Calculated properties

Experimentally, unstrained PbSe (cubic, Fm-3m) has a density of 8.15 g/cm³. DFT-PBEsol gives rock-salt PbSe (Fm-3m) (+1.6% uniaxial strain along [110]) a density of 8.313 g/cm³, a mean NN distance of 3.050 Å, a shortest bond length from Se to its first coordination sphere of 3.050 Å, a first-shell Se bond distance (max.) of 3.062 Å and an average Poisson strain of -0.515 %.

DFT-PBE predicts that Sc3Ga3WO12 (R3) has a density of 5.641 g/cm³, a mean NN distance of 1.945 Å, a cell length a of 9.264 Å, a unit-cell parameter c of 8.553 Å and a Sc-site bond length averaged over the 7 nearest neighbours of 2.200 Å.

DFT-r2SCAN predicts that V10Sn3Si3 (P-62m) has a density of 6.592 g/cm³, a mean NN distance of 2.474 Å, a cell length a of 7.414 Å, a unit-cell parameter c of 5.026 Å and a Sn-site bond length averaged over the 11 nearest neighbours of 2.735 Å.

DFT-PBE predicts that the tantalum vanadium molybdenum carbide TaVMoC2 (R3m) has a density of 10.10 g/cm³, a mean NN distance of 2.118 Å, a cell length a of 3.056 Å, a unit-cell parameter c of 21.46 Å and a Ta-site bond length averaged over the 3 nearest neighbours of 2.151 Å.

PBE+D3(BJ) gives VPt2Se6 (P-3m1) a density of 8.427 g/cm³, a mean NN distance of 2.518 Å, a cell length a of 3.680 Å, a unit-cell parameter c of 15.37 Å and a V-site bond length averaged over the 6 nearest neighbours of 2.546 Å.

PBE+D3(BJ) gives Pb2CO2 (I-4m2) a density of 9.203 g/cm³, a mean NN distance of 2.169 Å, a cell length a of 3.690 Å and a Pb-site bond length averaged over the 4 nearest neighbours of 2.209 Å.

In the lab, unstrained CsCl (Pm-3m) shows a density of 3.988 g/cm³ (single crystal, 298 K). DFT (LDA) gives the cesium chloride CsCl (Pm-3m) (biaxially strained by -4.5% in the (110) plane) a density of 4.732 g/cm³, a mean NN distance of 3.288 Å, a shortest bond length from Cs to its first coordination sphere of 3.288 Å, a first-shell Cs bond distance (max.) of 3.465 Å and a strain component in the direction normal to (110) of 3.135 %.

DFT-PBE gives Ni2SiAs (Pmn21) a density of 6.885 g/cm³, a mean NN distance of 2.334 Å, a cell length a of 3.455 Å, a lattice parameter b of 5.288 Å, a unit-cell parameter c of 5.818 Å and a Si-site bond length averaged over the 8 nearest neighbours of 2.483 Å.

DFT-r2SCAN gives SiGe (P-3m1) a density of 3.929 g/cm³, a mean NN distance of 2.383 Å, a cell length a of 3.912 Å, a unit-cell parameter c of 12.85 Å and a Si-site bond length averaged over the 4 nearest neighbours of 2.393 Å.

DFT-PBEsol predicts that the thallium aluminum antimonide TlAlSb2 (P-4m2) has a density of 6.011 g/cm³, a mean NN distance of 2.734 Å, a cell length a of 4.521 Å, a unit-cell parameter c of 6.418 Å and a Tl-site bond length averaged over the 4 nearest neighbours of 2.855 Å.

In experiments on HfSiO4 (hafnon, I41/amd), the density is 6.976 g/cm³ (X-ray). DFT-PBE predicts that HfSiO4 (P-4m2) has a density of 7.152 g/cm³, a mean NN distance of 1.880 Å, a cell length a of 3.330 Å, a unit-cell parameter c of 5.665 Å and a Si-site bond length averaged over the 4 nearest neighbours of 1.814 Å.

DFT-PBE predicts that the rubidium niobium oxide RbNbO3 (P4mm) has a density of 4.424 g/cm³, a mean NN distance of 2.103 Å, a cell length a of 3.845 Å, a unit-cell parameter c of 5.748 Å and a Rb-site bond length averaged over the 12 nearest neighbours of 3.262 Å.

DFT-PBE gives AgTiAl2 (P-6m2) a density of 5.233 g/cm³, a mean NN distance of 2.810 Å, a cell length a of 2.922 Å, a unit-cell parameter c of 8.996 Å and a Ti-site bond length averaged over the 12 nearest neighbours of 2.868 Å.

DFT-PBEsol gives L12-ordered Fe3Pt (+2% strain applied along the [001] axis) a density of 12.15 g/cm³, a mean NN distance of 2.574 Å, a shortest bond length from Pt to its first coordination sphere of 2.574 Å, a first-shell Pt bond distance (max.) of 2.609 Å and an average Poisson strain of -0.727 %.

DFT-r2SCAN predicts that Mg4TeSeS2 (Cm) has a density of 2.943 g/cm³, a mean NN distance of 2.512 Å, a cell length a of 15.34 Å, a lattice parameter b of 4.217 Å, a unit-cell parameter c of 7.258 Å and a conventional unit-cell parameter β of 117.8 deg.

rev-vdW-DF2 gives the tin copper oxide SnCuO2 (Pm) (at 1.5 GPa) a density of 6.535 g/cm³, a mean NN distance of 2.034 Å and a Cu-site bond length averaged over the 3 nearest neighbours of 2.045 Å.

DFT-PBEsol gives Ga2Al4SbAs5 (P3m1) a density of 4.309 g/cm³, a mean NN distance of 2.478 Å, a cell length a of 4.058 Å, a unit-cell parameter c of 20.09 Å and a Sb-site bond length averaged over the 4 nearest neighbours of 2.604 Å.

DFT-PBE gives HfMoN2 (P4/mmm) a density of 11.47 g/cm³, a mean NN distance of 2.214 Å, a cell length a of 3.131 Å, a unit-cell parameter c of 4.465 Å and a Hf-site bond length averaged over the 6 nearest neighbours of 2.220 Å.

Experimentally, SnO2 (cassiterite, P42/mnm) has a density of 6.992 g/cm³ (X-ray density). DFT-PBEsol predicts that fluorite-type SnO2 has a density of 7.581 g/cm³.

Measurements on AgF (Fm-3m) find a density of 7.076 g/cm³ (rock salt (B1)) and a = 4.92 Å (cF8). DFT-PBE predicts that NaCl-type AgF has a density of 6.686 g/cm³, a mean NN distance of 2.507 Å, a cell length a of 5.014 Å and an Ag-site bond length averaged over the 6 nearest neighbours of 2.507 Å.

DFT-PBEsol predicts that TaPtSi (F-43m) has a density of 12.76 g/cm³, a mean NN distance of 2.575 Å, a cell length a of 5.947 Å and a Pt-site bond length averaged over the 8 nearest neighbours of 2.575 Å.

DFT-PBEsol gives the Fe-Cu-Sn compound Fe6CuSn4 (R-3m) a density of 8.826 g/cm³, a mean NN distance of 2.511 Å, a cell length a of 5.298 Å, a unit-cell parameter c of 20.28 Å and a Cu-site bond length averaged over the 2 nearest neighbours of 2.464 Å.

DFT-PBEsol predicts that the tantalum vanadium oxide TaVO5 (Pm) has a density of 6.005 g/cm³, a mean NN distance of 1.813 Å, a cell length a of 3.786 Å, a lattice parameter b of 3.628 Å, a unit-cell parameter c of 6.425 Å and a conventional unit-cell parameter β of 102.3 deg.

DFT-PBEsol predicts that ordered Mg0.75Zn0.25O (Cmmm) has a density of 4.450 g/cm³, a mean NN distance of 2.101 Å, a cell length a of 5.971 Å, a lattice parameter b of 8.451 Å, a unit-cell parameter c of 2.992 Å and a smallest separation between any zinc atom and another atom of 2.135 Å.

DFT-PBEsol predicts that IrCuSbAs (P3m1) has a density of 10.49 g/cm³, a mean NN distance of 2.559 Å, a cell length a of 3.989 Å, a unit-cell parameter c of 5.197 Å and an Ir-site bond length averaged over the 8 nearest neighbours of 2.602 Å.

DFT-PBE predicts that B2AlP2Sb (P3m1) has a density of 3.781 g/cm³, a mean NN distance of 2.065 Å, a cell length a of 3.611 Å, a unit-cell parameter c of 9.038 Å and a Sb-site bond length averaged over the 3 nearest neighbours of 2.247 Å.

In experiments on TaC (rock salt, Fm-3m), the density is 14800 kg/m³. DFT-PBEsol predicts that WC-type TaC (P-6m2) has a density of 14.17 g/cm³, a mean NN distance of 2.256 Å, a cell length a of 3.022 Å, a unit-cell parameter c of 2.859 Å and a C-site bond length averaged over the 6 nearest neighbours of 2.256 Å.

DFT-PBEsol predicts that the manganese nickel hydride MnNiH4 (P4/mmm) has a density of 5.785 g/cm³, a mean NN distance of 1.754 Å, a cell length a of 2.870 Å, a unit-cell parameter c of 4.102 Å and a d_avg (H site to first-shell neighbours) of 1.750 Å.

DFT-r2SCAN predicts that the bismuth silicide BiSi3 (Im-3m) (biaxially strained by +1% in the (001) plane) has a density of 5.736 g/cm³, a mean NN distance of 2.746 Å, a shortest bond length from Bi to its first coordination sphere of 2.746 Å, a first-shell Bi bond distance (max.) of 2.780 Å and a strain component in the direction normal to (001) of -0.223 %.

DFT-PBE gives the magnesium cadmium aluminum oxide MgCdAl4O8 (F-43m) a density of 4.277 g/cm³, a mean NN distance of 1.960 Å, a cell length a of 8.333 Å and an Al-site bond length averaged over the 6 nearest neighbours of 1.951 Å.

DFT-PBEsol gives the indium aluminum nitride In2Al5N7 (I-4m2) a density of 4.668 g/cm³, a mean NN distance of 1.940 Å, a cell length a of 3.213 Å, a unit-cell parameter c of 31.87 Å and an Al-site bond length averaged over the 4 nearest neighbours of 1.911 Å.

DFT-PBEsol gives ordered CdSe0.8Te0.2 (C2/m) a density of 7.215 g/cm³, a mean NN distance of 2.768 Å, a cell length a of 13.43 Å, a lattice parameter b of 3.995 Å, a unit-cell parameter c of 9.923 Å and a conventional unit-cell parameter β of 119.6 deg.